DFT results

According to PBEsol+DMFT, Fe₅Cu₂Ni (space group #166) has a largest long-lived d-shell local moment in the paramagnetic state of 2.281 μ_B and a maximum instantaneous local moment of a d shell of 2.600 μ_B.
According to PBEsol+DMFT, WV₂S₂Se₄ (space group #156) has a largest long-lived d-shell local moment in the paramagnetic state of 0.552 μ_B, a maximum instantaneous local moment of a d shell of 1.862 μ_B and a mass enhancement m*/m of 1.566.
At the PBEsol+DMFT level, α-Sr₂VO₄ (-0.5% biaxial strain in the (100) plane) shows a largest long-lived d-shell local moment in the paramagnetic state of 0.701 μ_B, a maximum instantaneous local moment of a d shell of 1.578 μ_B and a mass enhancement m*/m of 2.153.
At the PBEsol+DMFT level, TaNb₂WC₄ (space group #166) (R-3m order with 40% unlike pairs) shows a largest long-lived d-shell local moment in the paramagnetic state of 0.044 μ_B, a maximum instantaneous local moment of a d shell of 1.655 μ_B and a mass enhancement m*/m of 1.032.
At the PBEsol+DMFT level, Ba2IrCoCd4 (space group Amm2) shows a largest long-lived d-shell local moment in the paramagnetic state of 0.685 μ_B, a maximum instantaneous local moment of a d shell of 1.394 μ_B and a mass enhancement m*/m of 1.551.
According to PBEsol+DMFT, Ti8CoZn3 (space group P4/mmm) (+4.5% shear strain between [110] and [001]) has a largest long-lived d-shell local moment in the paramagnetic state of 0.306 μ_B, a maximum instantaneous local moment of a d shell of 1.698 μ_B and a mass enhancement m*/m of 1.236.
At the PBEsol+DMFT level, Mn₂RuAuSb₂ (space group #115) (+3% uniaxial strain along [110], other dimensions held) shows a largest long-lived d-shell local moment in the paramagnetic state of 3.827 μ_B and a maximum instantaneous local moment of a d shell of 3.933 μ_B.
At the PBEsol+DMFT level, Ca₃Nb₂TiO₉ (space group #164) shows a largest long-lived d-shell local moment in the paramagnetic state of 0.179 μ_B, a maximum instantaneous local moment of a d shell of 1.470 μ_B and a mass enhancement m*/m of 1.201.
According to PBEsol+DMFT, TaVPd₄Ni₂ (space group #21) has a largest long-lived d-shell local moment in the paramagnetic state of 0.966 μ_B, a maximum instantaneous local moment of a d shell of 2.181 μ_B and a mass enhancement m*/m of 1.695.
According to PBEsol+DMFT, Fe3Se4 (space group P63/m) (on the lattice of Ti3Se4) has a largest long-lived d-shell local moment in the paramagnetic state of 1.598 μ_B, a maximum instantaneous local moment of a d shell of 2.304 μ_B and a mass enhancement m*/m of 2.891.
At the PBEsol+DMFT level, Mg₂CrTaN₄ (space group #10) (-1.5% uniaxial strain along [100]) shows a largest long-lived d-shell local moment in the paramagnetic state of 2.818 μ_B and a maximum instantaneous local moment of a d shell of 3.050 μ_B.
According to PBEsol+DMFT, CoCu₄In (space group #216) (+0.8% biaxial strain in the (001) plane) (remark: doubtful: the result may have an error that comes from the set-up or the analysis) has a largest long-lived d-shell local moment in the paramagnetic state of 1.417 μ_B, a maximum instantaneous local moment of a d shell of 1.775 μ_B and a mass enhancement m*/m of 4.116.